Computed values

HSE06 hybrid DFT run on AlGaIn₂P₄ [Pm] finished: formation enthalpy = -0.4 eV per atom
rVV10 run on Li2Ba2SbBi [P-6m2] finished: formation enthalpy = -0.9 eV per atom
r2SCAN meta-GGA run on GaRu₂Y₂ [Immm] finished: formation enthalpy = -0.5 eV per atom
vdW-DF2 run on L12 PbPt₃ [Pm3̄m] finished: formation enthalpy = -0.1 eV per atom
DFT-LDA run on ordered ZnSe₀.₇₅Te₀.₂₅ [Cm] (remark: doubtful: it includes the strain energy of another functional's geometry) finished: formation enthalpy = -0.6 eV per atom
DFT-LDA run on KB₃S₅ [P1] (remark: doubtful: it includes the strain energy of another functional's geometry) finished: formation enthalpy = -0.7 eV per atom
rVV10 run on Hf2TiTe6 [C2/m] finished: formation enthalpy = -0.7 eV per atom
RPA@r2SCAN run on Mo3Ni2 [C2/m] (remark: doubtful: it includes the strain energy of another functional's geometry) finished: formation enthalpy = 0.0 eV per atom
HSE06 hybrid DFT run on ZrTaFe2 [P4/mmm] (remark: doubtful) finished: formation enthalpy = 0.1 eV per atom
r2SCAN meta-GGA run on InAgAu₂Sb [P3m1] finished: formation enthalpy = 0.0 eV per atom
N12 run on Fe₂AsPTe₂ [P1̄] finished: formation enthalpy = -0.5 eV per atom
DFT (PBEsol) run on Sn₂Pb₃Se₅ [R3̄m] finished: formation enthalpy = -0.5 eV per atom